Simulation summary

A15 Mo3Sn (Pm-3n), -1% biaxial strain in the (001) plane by r2SCAN+D3(BJ) → density of states within about 0.2 eV of the Fermi level 0.552 states/eV per atom, energy relative to the unstrained cell 5.151 meV/atom, mean in-plane stress, positive in tension -5.155 GPa
CuPd3 (I4/mmm) by r²SCAN (remark: doubtful: the average over energy may be far from the value at the Fermi level itself, and can even change the other way) → density of states within about 0.2 eV of the Fermi level 1.292 states/eV per atom
Rb2CdO2 (I4/mmm) by TM → volume 24.0 Å³ per atom
Al4CuIr2Pt (C222) by HSE06 → bulk modulus 203 GPa